DFT results

gas-phase reaction GeH2Br2 → GeH2Br + Br by PBE0-D3(BJ) → reactant Ge-Br distance to the leaving group 2.291 Å, total Wiberg-Mayer bond order to the dissociating ligand 0.94, relaxed force constant of the dissociating bond 214 N/m, Bader charge of the leaving ligand in the reactant -0.47 e, vertical bond dissociation energy, electronic energy only 352 kJ/mol
the gas-phase reaction GeBr3 → GeBr2 + Br by PBE0-D3(BJ) → reactant Ge-Br distance to the leaving group 2.312 Å, total Wiberg-Mayer bond order to the dissociating ligand 0.99, relaxed force constant of the dissociating bond 183 N/m, Bader charge of the leaving ligand in the reactant -0.41 e, vertical bond dissociation energy, electronic energy only 176 kJ/mol